Calculations on the (11-20) Si2CGe surface (P3m1) (film 6.8 angstroms in thickness) with DFT (PBEsol) yield a specific surface energy of 0.46 J/m^2.

With PET-OMat-S (machine-learned potential), we obtain for In2GaAlAs3P (Pmm2) a volume of 25.7 Å^3/atom.

Calculations on a neutral Br vacancy defect (Vac_{Br}) in Cs2ClBr (P4/mmm) (32-atom supercell at +1.2% (001) epitaxial strain) with DFT (PBE) yield a total magnetic moment per cell of 1 μB and a max. atomic spin moment ms of 0.137 μB.

Calculations on Hf4Al2CN (P-3m1) with DFT (PBEsol) yield an a-axis length of 3.207 Å and a c-axis length of 14.20 Å.